Simulation summary

| Compound | Space group | System | Functional | Remark | Result |
|---|---|---|---|---|---|
| intermetallic CaMg2Cu4 | I4/mmm, #139 | (100) facet, slab thickness = 13.1 Å | SG4 | doubtful: it includes the strain energy of another functional's geometry | surface formation energy 1.29 J/m2 |
| Li2BrI | Cm | (010) surface, 10.8 Å film | HISS | - | E_vac − E_CBM 1.76 eV |
| Cs2AuBi | Cmcm | neutral Bi-on-Au antisite, 32-atom cell, from the pure elements | PET-OMat-S (machine-learned potential) | doubtful | formation energy 0.86 eV |
| barium technetium oxide (Ba3TcO6) | C2/m, #12 | - | r2SCAN meta-GGA | - | V/N 16.7 Å^3/atom |
| NaLi3O4 | Cm | - | TASK | - | conduction-band effective mass 1.49 mₑ |
| BaSrPd2P2 | P-3m1 | (11-20) surface, 8.3 Å film | HISS | doubtful | calculated Eg (direct) 0.425 eV |
| chromium iron gallium nitride (Cr2FeGaN) | P4/mmm, #123 | neutral antisite Ga on the Cr sublattice (Ga_Cr), 30 atoms/cell | PBEsol+DMFT | - | largest local d moment surviving at long times in the paramagnet 2.265 μ_B; largest instantaneous d-electron local moment 2.913 μ_B |
| intermetallic Ti2V13W12 | Cm, #8 | far configuration | PET-OMat-S (machine-learned potential) | - | energy of the pair relative to the two isolated defects -0.114 eV |
| MnNiS4 | - | sheet | r2SCAN meta-GGA | - | calculated HOMO-LUMO gap 0.119 eV |
| intermetallic Pd4Au4Ag | - | thin (100)-oriented layer, ~8 Å thick, indexed on the ordered crystal's axes | DFT-LDA | - | workfunction 5.50 eV |
| barium iridium arsenide (BaIrAs2) | - | thin (001)-oriented layer, ≈11-Å-thick layer with the outermost Ir substituted by Ru, indices in the ordered crystal's lattice basis | r2SCAN meta-GGA | - | average DOS within approximately ±0.2 eV of the Fermi level 0.408 states/eV per atom |
| Ba2AgZn4Ge3 | P-4m2 | neutral Ag vacancy, 40-atom cell, from the pure elements | r2SCAN+SOC | doubtful: it includes the strain energy of another functional's geometry | formation energy 0.05 eV |